First-principles data

LAK + Boltzmann transport with a constant relaxation time predicts that intermetallic Mg<sub>2</sub>Au (Pnma, #62) (DFT-r2SCAN optimised structure, b<sub>0</sub> < a<sub>0</sub> < c<sub>0</sub>) (remark: the same calculation in r2SCAN missed its lab check on Hall coefficients for a constant mean free path; a component's sign depends on the scattering that is assumed) has a weak-field ordinary Hall coefficient at 295 K with the magnetic field along the a axis of 0.224 ×10⁻¹⁰ m³/C, a normal Hall coefficient at 295 K (low field along b, negative for n-type conduction) of 0.374 ×10⁻¹⁰ m³/C, an ordinary part of the weak-field Hall coefficient at 295 K for H//c (R<sub>H</sub> < 0 if electron-like) of 1.08 ×10⁻¹⁰ m³/C and an ordinary Hall effect (OHE) coefficient averaged over orientations at 295 K (weak field, negative for electrons) of 0.559 ×10⁻¹⁰ m³/C.

RPBE//rev-vdW-DF2 gives the surface step CH<sub>2</sub>C(O)O* + O* → CHC(O)O* + OH* on the (111) face of rhodium (remark: not checked against measurements) a reaction energy E<sub>rxn</sub>, non-interacting separate adsorbates of 0.41 eV.

GGA-PBEsol gives substitution of Si by Co at the coincidence interface formed by the Si-terminated (111) surface of CoSi<sub>2</sub> and the (0001) surface of Ti (area per antisite 0.86 nm², commensurate at 7:12 surface cells, twist angle of 10.9°, in-plane strains of -2.2% and -2.2% in Ti) (remark: the same calculation in r2SCAN missed its lab check; an idealized interface, with no sites tried inside the Ti; the partner has distorted; the interface was relaxed in a higher electronic state; the conductor would break within itself first) a Rice–Wang ΔW<sub>sep</sub> per antisite atom, antisite on the Ti fracture surface (negative = embrittling) of 0.56 eV.

transition-state theory on rev-vdW-DF2//r²SCAN+rVV10 predicts that Mo(CO)6 adsorbed on a full inhibitor layer of trimethoxy(propyl)silane (bound by Si(nPr)(OMe)3 → SiC5H13O2* + CH2O* + ½ H2; 2.0 per nm²), less one molecule per cell, on clean (110) facet of W (A = 1.48 nm², P = 10 Pa) (remark: not checked against measurements; the reference layer relaxed to a lower form; with estimated vibrations) has a log10 of the fractional coverage of physisorbed or chemisorbed intact molecules in equilibrium with the gas at 250 °C, not counting reactions of -9.2.

rev-vdW-DF2 gives Cd on Sn's site in free-standing monolayer 1T-SnSe2 (remark: not checked against measurements) a formation energy when neutral (from hcp Cd and α-Sn) of 1.21 eV.

rev-vdW-DF2 predicts that the formation of Ta(NH)* and (CH<sub>3</sub>)<sub>3</sub>CNH* from Ta((CH<sub>3</sub>)<sub>3</sub>CNH)(NH)* on the N-terminated (10-11) facet of ε-phase TaN (remark: this method missed its lab check) has an E<sub>a</sub> from the adsorbed reactant of 0.77 eV.

r²SCAN gives C on N's site in β-Si3N4 (P63/m) (charge -1, on the N site with 3 Si at 1.73 to 1.74 Å, atom: Si with 1 C at 1.74 Å and 3 N at 1.76 Å, 1.7 Å from the defect) a ground-state q<sub>Bader</sub>(Si) of 3.02 e and a Bader charge difference Δq of Si (defective minus pristine crystal) of -0.06 e.

r²SCAN on r²SCAN+rVV10 geometries gives the reaction Si-O + NH3 → Si-NH2 + H-O of one molecule with one Si-O bond in borophosphosilicate glass with three B and two P to 14 Si (modelled as Si28B6P4O75) (mean over 3 typical bonds) (remark: the same calculation in r2SCAN+rVV10 missed its lab check on reaction energies; the glass is a bond-switching model) an energy change on reaction, starting from the free gas and the gas-free glass (negative when favoured) of 1.02 eV.

HSE06 gives the (Al<sub>Si</sub> + H<sub>i</sub>) complex in sinoite (disilicon dinitride oxide) (charge +1, spin 1/2, about C1 symmetry, nucleus: Si with 1 O at 1.61 Å and 3 N at 1.70 to 1.77 Å, 1.77 Å from the atom with the most spin) (remark: the isotropic part lacks core polarization) a ²⁹Si A-tensor principal component of least magnitude of 25.4 MHz, a middle principal silicon-29 HFC value by magnitude of 26.0 MHz and a largest-magnitude principal value of the ²⁹Si hyperfine tensor of 26.8 MHz.

r²SCAN gives Ru (ruthenium) (P6<sub>3</sub>/mmc, #194) (shear plane (11-22), shear direction [11-2-3], remaining stresses zero) a strain along the plane normal under 1.4% shear of 0.0 %, a strain along the plane normal under 3.5% shear of 0.2 %, a strain along the plane normal under 7% shear of 0.6 %, a strain along the plane normal under 10.5% shear of 1.3 %, a strain along the plane normal under 14% shear of 2.3 % and a strain along the plane normal under 17.5% shear of 3.5 %.

r²SCAN gives O vacancy in the vicinity of the a-InGa<sub>3</sub>Zn<sub>2</sub>O<sub>8</sub>/a-HfO<sub>2</sub> interface (1.0 Å into the amorphous HfO2 from interface 1, total charge +2, reaction: H in the O vacancy + H on a nearby anion → the vacancy + H2) (remark: one path at one site in one model; the H2 is bound to the site; the reactants have a lower arrangement; only H's modes are counted, with one too many at the saddle; not checked against measurements) a zero-point energy correction to the forward activation energy, with hydrogen of -0.103 eV, a zero-point vibrational energy (ZPVE) correction to the forward barrier height, deuterium case of -0.073 eV, a ZPE(transition state) − ZPE(final state) for hydrogen of -0.032 eV, a change in reverse barrier height due to zero-point energy, D case of -0.023 eV, a zero-point energy contribution to ΔE of reaction, with hydrogen of -0.071 eV and a reaction ZPE change, products minus reactants, with D of -0.050 eV.

rev-vdW-DF2 on r²SCAN+rVV10 geometries predicts that one Cs atom on free-standing graphene with a 21.8° tilt boundary of pentagons and heptagons (remark: the same calculation in r2SCAN+rVV10 missed its lab check) has an E<sub>ads</sub> at the most favorable site, referenced to the isolated atom, positive for binding of 2.01 eV, a transition-state energy for penetration relative to the free atom of 13.44 eV, an energy at the global minimum site vs. adatom on the pristine sheet of -0.48 eV and an energy difference between the penetration transition state and an adatom on the pristine sheet, positive if the transition state is higher of 14.97 eV.

r²SCAN-D4//PBE0-D3(BJ) predicts that the gas-phase reaction RuF5 + SiH4 → RuHF4 + SiH3F (remark: not checked against measurements; the reactants first form a complex; oxidative addition wasn't searched) has a one-step enthalpic barrier at 298 K, measured from the isolated reactants of -51.2 kJ/mol.

r²SCAN predicts that B on C's site next to P on Si's site in 4H-SiC (P63mc) (in its lowest form at each charge) (remark: not checked against measurements) has a relaxation volume in charge state 0 of 2.5 Å³, a dE_f/dε for biaxial strain in the (001) plane, tension positive, q = 0 of -62 meV/% and a formation energy change per unit tensile strain under [100] uniaxial stress, defect charge 0 of -25 meV/%.

a collision-limit estimate on ωB97M-V//PBE0-D3(BJ) gives the gas-phase reaction GeMe2(OH)2 → GeMe2(OH) + OH (remark: not checked against measurements) a log10 of the upper limit to the high-pressure-limit rate constant (s⁻¹) at 200 °C of -30.8, a log10 of the upper limit to the high-pressure-limit rate constant (s⁻¹) at 300 °C of -22.2 and a log10 of the upper limit to the high-pressure-limit rate constant (s⁻¹) at 400 °C of -16.2.

ωB97X-D3(BJ) gives gaseous GeH2(OMe)2 (name: dimethoxygermane) a Hirshfeld charge q(Ge) of 0.48 e, a Hirshfeld partial charge of each terminal H ligand at the Ge center of -0.05 e and a net charge of each methoxo ligand from Hirshfeld analysis of -0.19 e.